First-principles data

Within DFT-HSE06, a Ti3FeN(110) slab [Cmcm] (11.4-Å-thick slab) is found to have a calculated band gap of 0.00 eV.